Computed values

crystal  symmetry  system  method  remark  result
wurtzite ZnO  P63mc  Si on Zn's site next to a vacancy of O, net spin 1 μB at charge +3 and 0 μB at charge +2  DD-r2SCAN  one charge is never the lowest (negative U); the pair isn't bound at some charges; from an extrapolated curve; such barriers missed their lab check, and real ones can be far lower  electron capture barrier Eb (classical, CCD, initial charge state q = +3) 0.14 eV
Mo  Im-3m  random substitution of molybdenum by vanadium, 6.0 per 100 lattice sites, atoms at rest, averaged over directions  r2SCAN + Kubo-Greenwood on PBEsol geometries  -  residual (zero-temperature) resistivity 1.5 μΩ cm; specific residual resistivity of the defects ρ0/c 0.25 μΩ cm per % of sites